{"compound": "LiCuTe", "space_group": "F-43m", "method": "DD-r²SCANH with spin-orbit coupling", "excess of the smallest direct bandgap over the fundamental bandgap at the DD-r2SCANH level [eV]": 0.22}
{"compound": "BaHgS2", "space_group": "No. 205", "method": "DD-r²SCANH with spin-orbit coupling", "excess of the smallest direct bandgap over the fundamental bandgap at the DD-r2SCANH level [eV]": 0.13}
{"compound": "MgSi2C2", "space_group": "R-3m", "method": "DD-r²SCANH", "excess of the smallest direct bandgap over the fundamental bandgap at the DD-r2SCANH level [eV]": 2.34}
{"compound": "(SF6)(F2)", "space_group": "R-3", "method": "DD-r²SCANH", "excess of the smallest direct bandgap over the fundamental bandgap at the DD-r2SCANH level [eV]": 0.03}
{"compound": "Cs2Cd2O3", "space_group": "No. 11", "method": "DD-r²SCANH with spin-orbit coupling", "excess of the smallest direct bandgap over the fundamental bandgap at the DD-r2SCANH level [eV]": 0.00}
{"compound": "Ba2TiPoO6", "space_group": "No. 225", "method": "DD-r²SCANH with spin-orbit coupling", "excess of the smallest direct bandgap over the fundamental bandgap at the DD-r2SCANH level [eV]": 0.00}
{"compound": "SeO2 (selenious anhydride)", "space_group": "No. 135", "method": "DD-r²SCANH with spin-orbit coupling", "excess of the smallest direct bandgap over the fundamental bandgap at the DD-r2SCANH level [eV]": 0.25}
{"compound": "AgB3O5", "space_group": "No. 19", "method": "DD-r²SCANH with spin-orbit coupling", "excess of the smallest direct bandgap over the fundamental bandgap at the DD-r2SCANH level [eV]": 0.00}
{"compound": "Sc2Ti5O13", "space_group": "No. 63", "method": "DD-r²SCANH", "excess of the smallest direct bandgap over the fundamental bandgap at the DD-r2SCANH level [eV]": 0.18}
{"compound": "BaAl2As2", "space_group": "No. 14", "method": "DD-r²SCANH with spin-orbit coupling", "excess of the smallest direct bandgap over the fundamental bandgap at the DD-r2SCANH level [eV]": 0.15}
{"compound": "CaZrN2", "space_group": "No. 141", "method": "DD-r²SCANH with spin-orbit coupling", "excess of the smallest direct bandgap over the fundamental bandgap at the DD-r2SCANH level [eV]": 0.00}
{"compound": "Al3O4(OH)", "space_group": "P1", "method": "DD-r²SCANH", "excess of the smallest direct bandgap over the fundamental bandgap at the DD-r2SCANH level [eV]": 0.00}
{"compound": "Ac3AlSe6", "space_group": "No. 36", "method": "DD-r²SCANH with spin-orbit coupling", "excess of the smallest direct bandgap over the fundamental bandgap at the DD-r2SCANH level [eV]": 0.00}
{"compound": "CaSnAs2", "space_group": "No. 122", "method": "DD-r²SCANH with spin-orbit coupling", "excess of the smallest direct bandgap over the fundamental bandgap at the DD-r2SCANH level [eV]": 0.00}
{"compound": "Rb2Zn2HfS5", "space_group": "No. 63", "method": "DD-r²SCANH with spin-orbit coupling", "excess of the smallest direct bandgap over the fundamental bandgap at the DD-r2SCANH level [eV]": 0.05}
{"compound": "CdBe3Te4", "space_group": "No. 215", "method": "DD-r²SCANH with spin-orbit coupling", "excess of the smallest direct bandgap over the fundamental bandgap at the DD-r2SCANH level [eV]": 0.00}
{"compound": "PrRhS3", "space_group": "No. 62", "method": "DD-r²SCANH", "remark": "4f levels left out", "excess of the smallest direct bandgap over the fundamental bandgap at the DD-r2SCANH level [eV]": 0.00}
{"compound": "HgZnGa3As3Se2", "space_group": "No. 8", "method": "DD-r²SCANH with spin-orbit coupling", "excess of the smallest direct bandgap over the fundamental bandgap at the DD-r2SCANH level [eV]": 0.00}
{"compound": "CF2", "space_group": "Pnma", "method": "DD-r²SCANH", "excess of the smallest direct bandgap over the fundamental bandgap at the DD-r2SCANH level [eV]": 0.01}
{"compound": "Lu2Zr3S9", "space_group": "R-3m", "method": "DD-r²SCANH with spin-orbit coupling", "excess of the smallest direct bandgap over the fundamental bandgap at the DD-r2SCANH level [eV]": 0.02}
{"compound": "CaBeAlPN4", "space_group": "No. 144", "method": "DD-r²SCANH", "excess of the smallest direct bandgap over the fundamental bandgap at the DD-r2SCANH level [eV]": 0.19}
{"compound": "CaMgC3", "space_group": "P21/m", "method": "DD-r²SCANH", "excess of the smallest direct bandgap over the fundamental bandgap at the DD-r2SCANH level [eV]": 0.05}
{"compound": "Zr2Sb2O7", "space_group": "No. 15", "method": "DD-r²SCANH with spin-orbit coupling", "excess of the smallest direct bandgap over the fundamental bandgap at the DD-r2SCANH level [eV]": 0.05}
{"compound": "Rb2Ti6O13 (rubidium hexatitanate)", "space_group": "No. 12", "method": "DD-r²SCANH with spin-orbit coupling", "excess of the smallest direct bandgap over the fundamental bandgap at the DD-r2SCANH level [eV]": 0.13}